Q: What does r2SCAN+rVV10 give for Ba2 Mg15 Na2 (R-3m, No. 166)?
A: The density is 2.19 g/cm³, the energy above competing phases is 28 meV/atom, the cohesive energy is 1.83 eV/atom and the states at Fermi level is 0.52 per eV per atom.

Q: What does r2SCAN give for Rb4B9S9 (P-1)?
A: The shear modulus is 7 GPa and the Young's modulus is 17 GPa.

Q: What does r2SCAN give for a Pt2 Si1 Y1(211) slab (Pnma, No. 62)?
A: The work function is 4.14 eV.

Q: What does r2SCAN give for Cu3 Rh1 Sm4 (Pmm2, No. 25)?
A: The formation energy is -0.38 eV per atom.

Task: estimate the DD-RSH-CAM with spin-orbit coupling result for Mg2CdS3 (Cmc21).
Answer: computed band gap 4.57 eV

Task: estimate the r2SCAN result for C at an interstitial site (C_i) in Ge2 Mg5 Sr1 (Immm, No. 71).
Answer: binding energy of one added C atom -1.11 eV, volume that one added C atom takes up 6.2 Å³ and change of the cell's net moment with one C atom added 0.00 μB

Task: estimate the r2SCAN result for Ge2 La1 (Cmmm, No. 65).
Answer: formation energy -0.66 eV per atom

Task: estimate the r2SCAN result for a Be12 W1(001) slab (I4/mmm, No. 139).
Answer: work function 4.66 eV